DFT results

- CaYO(BO3) (Pnma, #62): HSE06 theoretical E_gap 6.06 eV
- CrW2O6 (P42/mnm, #136): r2SCAN max. atomic moment 2.22 μB, magnetic polarization J 0.00 T, absolute value of the spin polarization at E_F 0.00 %, magnetic energy difference ΔE = E_other − E_FM (lowest-energy other order) -43.7 meV per magnetic atom